Computed values

tetragonal TiAlIr2Co8 (P-4m2); revTPSS (remark: doubtful: it includes the strain energy of another functional's geometry); energy of mixing from TiIrCo4 and AlIrCo4 in the F-43m structure 1.120 meV/atom